DFT results

Crystal & Symmetry & experiment & Functional & Bulk modulus [GPa] \\
\hline
hexagonal diamond Sn & P6$_3$/mmc & Sn (β, I41/amd): bulk modulus 58.2 GPa (293 K) & PET-OMAD-S (machine-learned potential) & 41 \\
Fe$_3$Sb & Pm$\bar{3}$m & - & SevenNet-l3i5 (machine-learned potential) & 133 \\
GeSi3C3Sn & P3m1 & - & GFN1-xTB (tight binding) & 138 \\
ordered In$_{0.5}$Al$_{0.5}$As$_{0.5}$Sb$_{0.5}$ & P3m1 & - & PET-MAD-S 1.6 (machine-learned potential) & 53 \\
Ir$_3$Ni$_3$Cd$_8$ & C2/m & - & SevenNet-0 (machine-learned potential) & 92 \\
Mo$_7$Co & Cmmm & - & MACE-MPA-0 (machine-learned potential) & 274 \\
ordered GaAs$_{0.25}$P$_{0.25}$Sb$_{0.5}$ & Pm & - & PET-MAD-S 1.6 (machine-learned potential) & 58 \\
ordered Ga$_{0.5}$Al$_{0.5}$Sb & P$\bar{4}$m2 & - & MACE-MPA-0 (machine-learned potential) & 52 \\
LiRuZn2 & Fm-3m & - & MACE-MPA-0 (machine-learned potential) & 91 \\
B2 YAu & - & - & PET-OMat-S (machine-learned potential) & 82 \\
HfNb$_3$N$_4$ & R$\bar{3}$m & - & PET-MAD-S 1.6 (machine-learned potential) & 246 \\
WNi & R$\bar{3}$m & - & EAM (force field) & 136 \\
ordered Si$_{0.5}$Ge$_{0.5}$ & P6$_3$/mmc & - & RPBE & 63 \\
La$_4$N$_2$O$_3$ & Pnnm & - & MACE-MPA-0+D3(BJ) (machine-learned potential) & 90 \\
BaHg2P2 & P-3m1 & - & PBEsol & 62 \\
Y2Sc3N5 & R-3m & - & PET-OMAD-S (machine-learned potential) & 185 \\